According to optB88-vdW, HgInAlTe4 (I-4, No. 82) has a lowest optical-branch frequency at the BZ center (negative for an imaginary mode) of 40.48 cm^-1.

According to HSE, LaPdGa (P-6m2, No. 187) has a lowest optical-branch frequency at the BZ center (negative for an imaginary mode) of 99.14 cm^-1.

According to HSE, BaCd2N2 (P-3m1, No. 164) has a lowest optical-branch frequency at the BZ center (negative for an imaginary mode) of 85.01 cm^-1.

At the PET-OMAD-S (machine-learned potential) level, Zr3B4 (Immm) (on the lattice of Nb3B4) shows a lowest optical-branch frequency at the BZ center (negative for an imaginary mode) of 201.2 cm^-1.

According to PET-OMAD-S+D3(BJ) (machine-learned potential), NaAsF6 (R-3, No. 148) has a lowest optical-branch frequency at the BZ center (negative for an imaginary mode) of 78.92 cm^-1.

According to GGA-PBEsol, HfAuCuAl (F-43m, No. 216) has a lowest optical-branch frequency at the BZ center (negative for an imaginary mode) of 105.5 cm^-1.

At the r²SCAN level, W2TiSiC4 (P3m1, No. 156) ((0001) plane strained biaxially by +2%) shows a lowest optical-branch frequency at the BZ center (negative for an imaginary mode) of 68.04 cm^-1.

At the HSE level, YPd2Al3 (P6/mmm, No. 191) ((10-10) plane strained biaxially by +3%) shows a lowest optical-branch frequency at the BZ center (negative for an imaginary mode) of 114.0 cm^-1.